compound	symmetry	method	remark	electron effective mass [m₀]
GaAlN2	R3m	DFT-PBEsol	-	0.23
rhombohedral Cs3Li3Bi2	No. 166	DFT (r2SCAN)	-	0.18
trigonal AlSbSiS	No. 156	TASK	-	0.53
triclinic HgGaAlTe3Se	No. 1	PBEsol+D3(BJ)	-	0.16
rhombohedral PbB2SiO6	No. 148	DFT (LDA)	-	1.31
trigonal AgTlSnF6	No. 149	optB88-vdW	-	0.72
SnSi5	Imm2	DFT (r2SCAN)	doubtful	0.26
cubic KSrBi	No. 216	vdW-DF2	-	0.13
rhombohedral InScO3	No. 155	DFT (r2SCAN)	-	0.37
AgBiSBr2	Cmcm	TM	-	0.33
monoclinic BiSbAlS4I	No. 8	HSE06+D3(BJ)	doubtful	0.39
orthorhombic LuTaO4	No. 63	DFT (r2SCAN)	-	0.54